crystal; system; theory; P_sp (half the switching charge along c) [μC/cm²]
Al-doped wurtzite ZnO with Al on 8.33% of cation sites and charge-compensating vacancies on 4.17% of cation sites; stress-free, one quasi-random Zn42Al4O48 cell, uniform polarization reversal through the layered hexagonal structure; LDA; 87.8
wurtzite AlN doped with 33.3% Y on the cation sites; (0001) film at +2% biaxial strain, one quasi-random Al32Y16N48 cell, uniform polarization reversal through the layered hexagonal structure; LDA; 92.9